First-principles data

LAK on r2SCAN geometries predicts that an O atom (bonded to 2 In, 1 Ga and 1 Zn; 3.11 Å from the defect) at an O vacancy holding one H (charge +1; as H on metal; the missing O was bonded to 1 Ga and 3 Zn; nearest metals Zn at 1.8 Å, Zn at 1.9 Å, Zn at 2.6 Å, Ga at 3.0 Å and In at 3.4 Å) in amorphous-phase InGaZnO₄ (remark: such values missed their lab check; a learned potential made the glass) has an electric quadrupole coupling constant C_Q of the O-17 nucleus of -2.86 MHz.